Simulation summary

crystal & symmetry & functional & result & measured \\
\hline
cubic TaIrBe2 & F-43m, No. 216 & HSE06 & calculated minimum direct energy gap 1.93 eV; crystallographic density Dx 12.79 g/cm^3; E_hull (compound itself excluded from the hull) 222 meV/atom & - \\
hexagonal AlF3 & P6_322, No. 182 & HSE06 & calculated minimum direct energy gap 10.55 eV & AlF3 (R-3c): band gap = 11.0 eV (approximate value) \\
cubic BeCo2O4 & Fd-3m, No. 227 & HSEsol & calculated minimum direct energy gap 4.01 eV; crystallographic density Dx 5.80 g/cm^3; E_hull (compound itself excluded from the hull) 4 meV/atom & - \\
cubic K3HTe & Pm-3m, No. 221 & HSE06 & calculated minimum direct energy gap 4.00 eV & - \\
rhombohedral ordered Sn0.5Ge0.5Se & R3m, No. 160 & HSE06 & calculated minimum direct energy gap 0.56 eV & - \\
orthorhombic In4Te2S & Pnnm, No. 58 & HSE06 & calculated minimum direct energy gap 0.33 eV & - \\
orthorhombic Ba2SrAu2Al2O5 & I2_12_12_1, No. 24 & r2SCAN & calculated minimum direct energy gap 2.17 eV & - \\
orthorhombic Ra3SnS & Pnma, No. 62 & HSE06 & calculated minimum direct energy gap 0.54 eV & - \\